| formula | space group | system | theory | E(ε) − E(0) [meV per atom] | mean biaxial stress (tension positive) [GPa] |
|---|---|---|---|---|---|
| tetragonal W₃MoO₁₂ | P4/mmm, tetragonal | -2.4% biaxial strain in the (110) plane | SevenNet-0 (machine-learned potential) | 21.75 | -10.51 |